Calculated properties

| compound | symmetry | functional | result |
|---|---|---|---|
| Co2Sb3 | R-3c | PET-OMat-S (machine-learned potential) | elastic stiffness constant C44 61.91 GPa; Poisson's ratio (Voigt–Reuss–Hill average) 0.306; longitudinal wave velocity of the polycrystalline aggregate 4.320 km/s; isotropic aggregate VS 2.283 km/s; Debye temperature derived from elastic moduli 282.4 K |
| MgScCu2 | P63/mmc | PET-OMat-S (machine-learned potential) | elastic stiffness constant C44 25.88 GPa; Poisson's ratio (Voigt–Reuss–Hill average) 0.337; longitudinal wave velocity of the polycrystalline aggregate 4.870 km/s; isotropic aggregate VS 2.416 km/s; Debye temperature derived from elastic moduli 315.0 K |
| V2Pt3 | I4/mmm | MEAM (force field) | elastic stiffness constant C44 156.7 GPa; Poisson's ratio (Voigt–Reuss–Hill average) 0.265; longitudinal wave velocity of the polycrystalline aggregate 5.380 km/s; isotropic aggregate VS 3.041 km/s; Debye temperature derived from elastic moduli 414.6 K |
| Pd4Cu3Al2 | P-3m1 | PET-OMat-S (machine-learned potential) | elastic stiffness constant C44 41.77 GPa; Poisson's ratio (Voigt–Reuss–Hill average) 0.371; longitudinal wave velocity of the polycrystalline aggregate 4.830 km/s; isotropic aggregate VS 2.190 km/s; Debye temperature derived from elastic moduli 306.8 K |
| MgZrSb2 | P-3m1 | PET-OMat-S (machine-learned potential) | elastic stiffness constant C44 47.05 GPa; Poisson's ratio (Voigt–Reuss–Hill average) 0.319; longitudinal wave velocity of the polycrystalline aggregate 4.027 km/s; isotropic aggregate VS 2.078 km/s; Debye temperature derived from elastic moduli 234.3 K |
| MgSc2Pd3 | P4/mmm | MACE-MPA-0 (machine-learned potential) | elastic stiffness constant C44 44.05 GPa; Poisson's ratio (Voigt–Reuss–Hill average) 0.338; longitudinal wave velocity of the polycrystalline aggregate 4.498 km/s; isotropic aggregate VS 2.225 km/s; Debye temperature derived from elastic moduli 286.2 K |
| SrRh2O6 | P-31m | MACE-MPA-0 (machine-learned potential) | elastic stiffness constant C44 22.97 GPa; maximum zone-centre vibrational frequency of the computational cell 572.1 cm⁻¹; Poisson's ratio (Voigt–Reuss–Hill average) 0.330; longitudinal wave velocity of the polycrystalline aggregate 4.960 km/s; isotropic aggregate VS 2.498 km/s; Debye temperature derived from elastic moduli 343.0 K |
| LiAg2PSe4 | I-42m | PET-OMAD-S (machine-learned potential) | elastic stiffness constant C44 17.65 GPa; maximum zone-centre vibrational frequency of the computational cell 390.4 cm⁻¹; formation energy referenced to the I-42m phases of Li3PSe4 and Ag3PSe4 -0.350 meV atom⁻¹; Poisson's ratio (Voigt–Reuss–Hill average) 0.375; longitudinal wave velocity of the polycrystalline aggregate 3.392 km/s; isotropic aggregate VS 1.518 km/s |
| SrInGeH | P3m1 | PET-OMAD-S+D3(BJ) (machine-learned potential) | elastic stiffness constant C44 34.70 GPa; Poisson's ratio (Voigt–Reuss–Hill average) 0.235; longitudinal wave velocity of the polycrystalline aggregate 3.899 km/s; isotropic aggregate VS 2.294 km/s; Debye temperature derived from elastic moduli 278.6 K |
| HfTi2Zn3 | P4/mmm | PET-OMat-S (machine-learned potential) | elastic stiffness constant C44 87.37 GPa; Poisson's ratio (Voigt–Reuss–Hill average) 0.311 |
| LaIr2GaGe | P4/nmm | PET-OMat-S (machine-learned potential) | elastic stiffness constant C44 45.26 GPa; Poisson's ratio (Voigt–Reuss–Hill average) 0.366; longitudinal wave velocity of the polycrystalline aggregate 4.096 km/s; isotropic aggregate VS 1.884 km/s; Debye temperature derived from elastic moduli 236.5 K |
| Ta2WMoC4 | P3m1 | MACE-MPA-0 (machine-learned potential) | elastic stiffness constant C44 89.35 GPa; Poisson's ratio (Voigt–Reuss–Hill average) 0.337; longitudinal wave velocity of the polycrystalline aggregate 6.463 km/s; isotropic aggregate VS 3.203 km/s; Debye temperature derived from elastic moduli 482.7 K |
| Ag2ClBr | I-42d | GFN1-xTB (tight binding) | elastic stiffness constant C44 7.72 GPa; Poisson's ratio (Voigt–Reuss–Hill average) 0.434 |
| Ti2NiZn5 | I4/mmm | MACE-MPA-0 (machine-learned potential) | elastic stiffness constant C44 94.68 GPa; Poisson's ratio (Voigt–Reuss–Hill average) 0.317; longitudinal wave velocity of the polycrystalline aggregate 4.915 km/s; isotropic aggregate VS 2.544 km/s; Debye temperature derived from elastic moduli 348.7 K |
| MgMnIn4Se8 | R3m | PET-OMat-S (machine-learned potential) | elastic stiffness constant C44 13.81 GPa; maximum zone-centre vibrational frequency of the computational cell 253.3 cm⁻¹; Poisson's ratio (Voigt–Reuss–Hill average) 0.347; longitudinal wave velocity of the polycrystalline aggregate 3.723 km/s; isotropic aggregate VS 1.801 km/s; Debye temperature derived from elastic moduli 201.8 K |
| Pd2AuBi4 | R-3m | MACE-MPA-0 (machine-learned potential) | elastic stiffness constant C44 21.04 GPa; Poisson's ratio (Voigt–Reuss–Hill average) 0.383; longitudinal wave velocity of the polycrystalline aggregate 2.676 km/s; isotropic aggregate VS 1.165 km/s; Debye temperature derived from elastic moduli 132.7 K |